When a neutral H vacancy in LiBaOH (space group P4/nmm) (32-atom cell, from the pure elements) is calculated with N12 (remark: doubtful: it includes the strain energy of another functional's geometry), the E_form is 1.11 eV.
When a neutral Ba vacancy (V_Ba) in AsBaNb (space group P4/nmm) (relative to the pure elements, supercell of 24 atoms) is calculated with PBEsol, the E_form is 2.15 eV.